Crystal	Space group	Theory	Remark	Result
La3 N1 Te3	C2/m	r2SCAN+rVV10	elastically unstable	elastic stiffness constant C44 5.6 GPa; elastic stiffness constant C55 23.7 GPa; elastic stiffness constant C66 -3.7 GPa; elastic stiffness constant C15 -12.3 GPa; elastic stiffness constant C25 2.1 GPa; elastic stiffness constant C35 1.9 GPa
Hf1 In2 Nb1	P4/mmm	DFT-r2SCAN	-	elastic stiffness constant C11 158 GPa; elastic stiffness constant C12 123 GPa; elastic stiffness constant C13 89.0 GPa; elastic stiffness constant C33 175 GPa; elastic stiffness constant C44 84.2 GPa; elastic stiffness constant C66 98.1 GPa
SrTiNbIr2	I-4m2	DFT-r2SCAN	-	elastic stiffness constant C11 198 GPa; elastic stiffness constant C12 123 GPa; elastic stiffness constant C13 102 GPa; elastic stiffness constant C33 189 GPa; elastic stiffness constant C44 43.0 GPa; elastic stiffness constant C66 67.6 GPa
S3 Sb16 Se21	P-1	r2SCAN+rVV10	-	elastic stiffness constant C45 -4.1 GPa; elastic stiffness constant C46 0.0 GPa; elastic stiffness constant C56 -0.1 GPa
C16H14CdO7	P-1	r2SCAN+rVV10	-	elastic stiffness constant C45 -2.3 GPa; elastic stiffness constant C46 2.9 GPa; elastic stiffness constant C56 1.0 GPa
F2 O6 Pt1 S2	P-3	r2SCAN+rVV10	-	elastic stiffness constant C15 1.5 GPa
CaAgSn2	Cmcm	DFT-r2SCAN	elastically unstable	elastic stiffness constant C11 93.1 GPa; elastic stiffness constant C12 25.6 GPa; elastic stiffness constant C13 49.8 GPa; elastic stiffness constant C22 89.1 GPa; elastic stiffness constant C23 33.1 GPa; elastic stiffness constant C33 87.7 GPa
Hf1 Ir1 Ru1 Zn1	Pmmm	DFT-r2SCAN	-	elastic stiffness constant C11 268 GPa; elastic stiffness constant C12 176 GPa; elastic stiffness constant C13 217 GPa; elastic stiffness constant C22 307 GPa; elastic stiffness constant C23 140 GPa; elastic stiffness constant C33 305 GPa